First-principles data

amorphous HfO2 with 6.7 OH per nm², reaction Hf(NMe2)4 → HfC8H24N4(H)* (in which the surface's O-H bond parts, with what it took from the surface in brackets; Hf(NMe2)4 = tetrakis(dimethylamido)hafnium) at a full inhibitor layer of acetylacetone (enol) (bound by Hacac + OH* → C5H7O2* + H2O; 3.3 per nm²), 1.19 nm² cell, gas at 10 Pa
functional: transition-state theory on optB88-vdW//r2SCAN+rVV10
remark: not checked against measurements; one patch of a glass that a learned potential made; with estimated vibrations
Arrhenius activation energy of the reaction from the adsorbed state at 250 °C: 1.07 eV
common logarithm of the forward reaction rate coefficient (per second, from the adsorbed state) at 250 °C: -1.5
log10(k_−1/s⁻¹) for the reverse step at 250 °C: 7.7
log10(forward TOF / s⁻¹) at 250 °C, without the back reaction: -8.0

a-Al2O3 with a surface OH coverage of 7.2 per nm², reaction O-H* + Hf(NMe2)4 → O-Hf(NMe2)3* + HNMe2 (Hf(NMe2)4 = tetrakis(dimethylamido)hafnium) at a full inhibitor layer of acetic acid (bound by AcOH + OH* → C2H3O2* + H2O; 5.4 per nm²), cell footprint 1.11 nm², gas pressure set to 10 Pa
functional: transition-state theory on optB88-vdW//r2SCAN+rVV10
remark: not checked against measurements; one patch of a glass that a learned potential made; the reference layer relaxed to a lower form; the slab has a lower form; with estimated vibrations
Arrhenius activation energy of the reaction from the adsorbed state at 250 °C: 2.11 eV
common logarithm of the forward reaction rate coefficient (per second, from the adsorbed state) at 250 °C: -7.2
log10 of the reactive sticking coefficient at 250 °C: -18.7

methylated amorphous SiO2 (a model of SiOCH), with 2.8 Si-CH3 and 1.4 OH per nm², reaction O-H* + RuCpEt(CO)2 → O-RuEt(CO)2* + CpH (RuCpEt(CO)2 = dicarbonyl(cyclopentadienyl)(ethyl)ruthenium), 1.45 nm² cell, gas at 10 Pa
functional: transition-state theory on r2SCAN+rVV10
remark: this method missed its lab check on sticking probabilities; one patch of a glass that a learned potential made; the slab may have a lower form
Arrhenius activation energy of the reaction from the adsorbed state at 250 °C: 1.16 eV
log₁₀ of the Arrhenius prefactor for the surface reaction starting from the adsorbed state, in s⁻¹, at 250 °C: 12.8
common logarithm of the forward reaction rate coefficient (per second, from the adsorbed state) at 250 °C: 1.7
log10(k_−1/s⁻¹) for the reverse step at 250 °C: 10.5
log10 of the reactive sticking coefficient at 250 °C: -12.3

bare TiN(100), reaction MoO2Cl2 → MoO2Cl* + Cl* at a full inhibitor layer of pyridine (bound by pyridine → C5H4N* + ½ H2; 4.5 per nm²), 1.78 nm² cell, gas at 10 Pa
functional: transition-state theory on optB88-vdW//r2SCAN+rVV10
remark: not checked against measurements; from a constrained structure, not a true saddle; the adsorbed precursor is ionized, so this holds only at about one per cell; the top may be a constrained point on the way into the layer; with estimated vibrations
Arrhenius activation energy of the reaction from the adsorbed state at 400 °C: 0.80 eV
common logarithm of the forward reaction rate coefficient (per second, from the adsorbed state) at 400 °C: 6.0
log10(forward TOF / s⁻¹) at 400 °C, without the back reaction: 1.2

pristine Mo(110), reaction MoO2Cl2 → MoO2Cl* + Cl* at a full inhibitor layer of trimethoxy(propyl)silane (bound by Si(nPr)(OMe)3 → SiC5H13O2* + CH2O* + ½ H2; 2.0 per nm²), less one molecule per cell,, cell footprint 1.54 nm², gas pressure set to 10 Pa
functional: transition-state theory on r2SCAN+rVV10
remark: not checked against measurements; an unconfirmed saddle; with estimated vibrations
Arrhenius activation energy of the reaction from the adsorbed state at 400 °C: 0.32 eV
log₁₀ of the Arrhenius prefactor for the surface reaction starting from the adsorbed state, in s⁻¹, at 400 °C: 13.2
common logarithm of the forward reaction rate coefficient (per second, from the adsorbed state) at 400 °C: 10.9
log10(k_−1/s⁻¹) for the reverse step at 400 °C: 9.1
log10(forward TOF / s⁻¹) at 400 °C, without the back reaction: 4.2

pristine W(110), reaction HfCp(OMe)3 → C8H13HfO3* + H* (by C-H scission; HfCp(OMe)3 = (cyclopentadienyl)trimethoxohafnium) at a full inhibitor layer of aniline (bound by aniline → C6H6N* + ½ H2; 2.0 per nm²), less one molecule per cell,, cell footprint 1.48 nm², gas pressure set to 10 Pa
functional: transition-state theory on rev-vdW-DF2//r2SCAN+rVV10
remark: not checked against measurements; with estimated vibrations
Arrhenius activation energy of the reaction from the adsorbed state at 250 °C: 0.54 eV
common logarithm of the forward reaction rate coefficient (per second, from the adsorbed state) at 250 °C: 7.9
log10(k_−1/s⁻¹) for the reverse step at 250 °C: 3.6
log10 of the reactive sticking coefficient at 250 °C: 0.0

amorphous Si3N4 with 4.3 NH2 and 4.3 NH per nm², reaction N-H* + MoO2Cl2 → N-MoO2Cl* + HCl at a full inhibitor layer of benzenethiol (bound by PhSH + NH2* → C6H5S* + NH3; 3.4 per nm²), 1.16 nm² cell, gas at 10 Pa
functional: transition-state theory on ωB97M-V//r2SCAN+rVV10
remark: not checked against measurements; its edge-sharing tetrahedra may be unusually reactive; one patch of a glass that a learned potential made; the slab has a lower form; with estimated vibrations
Arrhenius activation energy of the reaction from the adsorbed state at 400 °C: 1.56 eV
common logarithm of the forward reaction rate coefficient (per second, from the adsorbed state) at 400 °C: 1.5
log10(k_−1/s⁻¹) for the reverse step at 400 °C: 8.5
Arrhenius activation energy for desorption of the gaseous product at 400 °C: 0.36 eV
log10 k_des (k_des in s⁻¹) for the gaseous product at 400 °C: 12.7
log10 of the reactive sticking coefficient at 400 °C: -11.1

pristine Cu(111), reaction Ru(tmm)(CO)3 → Ru(tmm)(CO)2* + CO* (Ru(tmm)(CO)3 = tricarbonyl(trimethylenemethane)ruthenium) at a full inhibitor layer of hexafluoroacetylacetone (enol) (bound by Hhfac → C5HO2F6* + ½ H2; 2.7 per nm²), less one molecule per cell,, cell footprint 1.48 nm², gas pressure set to 10 Pa
functional: transition-state theory on optB88-vdW//r2SCAN+rVV10
remark: not checked against measurements; the inhibitors move aside, over an unknown barrier; with estimated vibrations
Arrhenius activation energy of the reaction from the adsorbed state at 250 °C: 0.49 eV
common logarithm of the forward reaction rate coefficient (per second, from the adsorbed state) at 250 °C: 8.4
log10(k_−1/s⁻¹) for the reverse step at 250 °C: 5.7
log10(forward TOF / s⁻¹) at 250 °C, without the back reaction: 2.2

bare Ru(0001), reaction Ru(chd)(CO)3 → C9H7O3Ru* + H* (by C-H scission; Ru(chd)(CO)3 = tricarbonyl(1,3-cyclohexadiene)ruthenium) at a full inhibitor layer of butanethiol (bound by BuSH → C4H9S* + ½ H2; 5.7 per nm²), less one molecule per cell,, 1.57 nm² cell, gas at 10 Pa
functional: transition-state theory on r2SCAN+rVV10
remark: not checked against measurements; an unconfirmed saddle; with estimated vibrations
Arrhenius activation energy of the reaction from the adsorbed state at 250 °C: 1.15 eV
log₁₀ of the Arrhenius prefactor for the surface reaction starting from the adsorbed state, in s⁻¹, at 250 °C: 10.2
common logarithm of the forward reaction rate coefficient (per second, from the adsorbed state) at 250 °C: -0.8
log10 of the reactive sticking coefficient at 250 °C: -15.3

H-capped silicon (100)-(2×1) surface, one H on each atom of the dimers, reaction [C4H9O3P]H* + Hf(NMe2)4 → [C4H9O3P]Hf(NMe2)3* + HNMe2 (Hf(NMe2)4 = tetrakis(dimethylamido)hafnium) at a full inhibitor layer of butylphosphonic acid (bound by BuPO3H2 + H* → PC4H10O3* + H2; 5.1 per nm²), less one molecule per cell,, cell footprint 1.18 nm², gas pressure set to 10 Pa
functional: transition-state theory on r2SCAN+rVV10
remark: not checked against measurements; with estimated vibrations
Arrhenius activation energy of the reaction from the adsorbed state at 250 °C: 1.19 eV
log₁₀ of the Arrhenius prefactor for the surface reaction starting from the adsorbed state, in s⁻¹, at 250 °C: 9.2
common logarithm of the forward reaction rate coefficient (per second, from the adsorbed state) at 250 °C: -2.3
log10(k_−1/s⁻¹) for the reverse step at 250 °C: 4.9
log10 of the reactive sticking coefficient at 250 °C: -16.0